Simulation summary

When Rb2SiAsP (space group Ima2) (fixed K2SiAsP cell) is calculated with mTASK, the harmonic mean of the directional hole effective masses is 0.920 m0. When ordered Sc0.25Ga0.5Al0.25N (space group Pm) is calculated with r2SCAN (remark: doubtful), the harmonic mean of the directional hole effective masses is 0.654 m0. When CdAlF5 (space group Immm) is calculated with r2SCAN (remark: doubtful), the harmonic mean of the directional hole effective masses is 4.200 m0. When CdHfF6 (space group R-3) is calculated with r2SCAN (remark: doubtful), the harmonic mean of the directional hole effective masses is 1.002 m0. We ran WC on AlTlAgNaS4 (space group I-4) and found that its harmonic mean of the directional hole effective masses is 1.217 m0. We ran vdW-DF on ZnNa2SiSe4 (space group I-4) (remark: doubtful) and found that its harmonic mean of the directional hole effective masses is 0.591 m0. When ZnCu2SiS3Te (space group P1) is calculated with PBEsol, the harmonic mean of the directional hole effective masses is 0.433 m0 and the E − E(Cm order, 50% unlike pairs) is 7.637 meV atom⁻¹. We ran PBEsol on InCd2SbO6 (space group R3) (ε_[0001] = +1.5%, uniaxial) and found that its harmonic mean of the directional hole effective masses is 2.075 m0, its E_strained − E_unstrained is 1.017 meV atom⁻¹ and its σ_uniaxial (tensile > 0) is 1.961 GPa. When AgBiSeTe (space group R-3m) is calculated with PBEsol, the harmonic mean of the directional hole effective masses is 0.433 m0. We ran rVV10 on C4H4N6O5 (space group P21/c) (remark: doubtful) and found that its harmonic mean of the directional hole effective masses is 4.773 m0. When Cu4Al2InBS8 (space group C2) (-1% biaxial strain in the (001) plane) is calculated with PBEsol, the harmonic mean of the directional hole effective masses is 0.757 m0, the E_strained − E_unstrained is 1.906 meV atom⁻¹ and the ⟨σ∥⟩ (tension positive) is -1.609 GPa. We ran rVV10 on C3I3Sb3 (space group R-3c) (3 GPa) and found that its harmonic mean of the directional hole effective masses is 0.760 m0. When Si2CO6 (space group C222) is calculated with r2SCAN (remark: doubtful), the harmonic mean of the directional hole effective masses is 2.459 m0. We ran MS-PBEl on ordered AgAlS1.5Te0.5 (space group C2) (remark: doubtful) and found that its harmonic mean of the directional hole effective masses is 0.622 m0. We ran LDA on ordered Ge1.5Si1.5N4 (space group R3) (remark: doubtful) and found that its harmonic mean of the directional hole effective masses is 1.392 m0. When Cu2SrO2 (space group I4_1/amd) is calculated with LDA, the harmonic mean of the directional hole effective masses is 0.731 m0. When ordered Ga0.2Al0.8As0.2Sb0.8 (space group Imm2) (1 GPa) is calculated with r2SCAN, the harmonic mean of the directional hole effective masses is 0.191 m0. When ZnAl2HfN4 (space group I-42m) is calculated with optPBE-vdW (remark: doubtful), the harmonic mean of the directional hole effective masses is 2.209 m0. When Al7PAs2Sb4 (space group R3m) is calculated with r²SCAN+D4, the harmonic mean of the directional hole effective masses is 0.291 m0. When Al5In2P5Sb2 (space group R3m) is calculated with r2SCAN, the harmonic mean of the directional hole effective masses is 0.304 m0. When Bi2GeO5 (space group Cmc2_1) (biaxial ε∥ = +2%, (100) plane) is calculated with PBEsol, the harmonic mean of the directional hole effective masses is 1.476 m0, the E_strained − E_unstrained is 3.334 meV atom⁻¹ and the ⟨σ∥⟩ (tension positive) is 2.029 GPa. We ran r²SCAN+D3(BJ) on SiSe2 (silicon diselenide) (space group P-3m1) (biaxial ε∥ = +0.75%, (0001) plane) and found that its harmonic mean of the directional hole effective masses is 0.382 m0, its E_strained − E_unstrained is 1.524 meV atom⁻¹ and its ⟨σ∥⟩ (tension positive) is 1.492 GPa. When B1 barium oxide (shear strain of +4.5% between the [001] and [110] directions) is calculated with sX-LDA (remark: doubtful), the harmonic mean of the directional hole effective masses is 0.911 m0. When AuCuRb2I6 (space group I4/mmm) is calculated with TASK, the harmonic mean of the directional hole effective masses is 0.385 m0.